{"formula": "VRuO4", "sg": "#65", "xc": "SevenNet-0 (machine-learned potential)", "remark": "doubtful: it relaxed to a cell whose proportions differ from the given one's by over 8%", "lowest optical phonon at the zone centre (negative if imaginary) [cm⁻¹]": 75.50}
{"formula": "Sc7Mg", "sg": "#187", "case": "(0001) in-plane biaxial strain of -1.2%", "xc": "LDA", "strain normal to the (0001) plane [%]": 0.831}